We ran HSE06 on the (110) surface plane of tetragonal CdHgS$_2$ (cadmium mercury sulfide) in No. 122 (4.1 Å thick layer) and found that its calculated band gap is 2.50 eV.

We ran PBEsol on La3Ag3In in P-1 (remark: doubtful: it relaxed to a cell whose proportions differ from the given one's by over 8%) and found that its bulk modulus B is 57 GPa.

When a (001)-oriented film of Ti$_5$Ru$_6$As (titanium ruthenium arsenide) (around 13 Å in thickness, indices relative to the ordered structure's axes) is calculated with SG4, the calculated band gap is 0.00 eV.

We ran SCAN on Ni$_{\mathrm{Si}}$ in tetragonal silicon disulfide in No. 122 (1/8 substitution) and found that its net magnetic moment of the simulation cell (spin only) is 2 Bohr magnetons and its maximum local spin moment is 0.984 Bohr magnetons.